Computed values

compound & space group & case & functional & remark & result & lab value \\
\hline
LiReO4 & I41cd & - & MVS & - & theoretical minimum direct band gap 4.901 eV & - \\
Ta6W5Nb & Immm & (001) plane strained biaxially by -0.5% & LDA & - & theoretical band gap 0.0 eV & - \\
Zn3STe2 & P1 & - & PET-OMat-S (machine-learned potential) & - & incompressibility 52 GPa & - \\
Li3CuCl4 & R3m & - & WC & - & cell volume per atom 20 Å³ per atom & - \\
ZnHgSe2 & P21/m & - & LDA & - & lowest zone-center optical phonon frequency (negative if imaginary) 23.99 cm^-1 & - \\
BaVO2H & P4/mmm & - & AM05 & - & incompressibility 124 GPa & - \\
V3Nb7 & C2/m & - & PBEsol & - & density of states N(E) averaged over approximately EF ± 0.2 eV 1.582 states/eV per atom; isotropic shear modulus μ (Hill approximation) 28.23 GPa; VRH-averaged elastic modulus E 80.52 GPa; Voigt-Reuss-Hill Poisson ratio ν_VRH 0.426; polycrystalline longitudinal elastic wave velocity vl 5.172 km s⁻¹; speed of sound (shear waves, polycrystal) 1.853 km s⁻¹ & - \\
MgPbSnTe3 & P3m1 & -3% uniaxial strain parallel to [0001] & LDA & - & E_strained − E_unstrained 3.590 meV atom⁻¹; uniaxial tensile stress (negative in compression) -1.233 GPa & - \\
NaGdRuH6 & F-43m & - & PBEsol+U+SOC & doubtful & direction-averaged hole mass mh (harmonic mean) 5.763 m_e & - \\
NaC & Fm-3m & - & r²SCAN & - & volumetric mass density 1.829 g cm⁻³; mean distance to the closest neighbouring atom 2.514 Å; cell parameter a 5.028 Å; minimum distance from Na to any other atom 2.514 Å & NaC (tetragonal, I41/acd): density 1.575 g/cm³ \\
Lu2AlNbO7 & Cm & - & r²SCAN & - & E_form -3.5 eV per atom & - \\
PbSrCrSnO6 & F-43m & in the BaSrCrSnO6 lattice & PBEsol & - & spin polarisation near the Fermi level 100 %; maximum atom-resolved spin moment 1.927 Bohr magnetons & - \\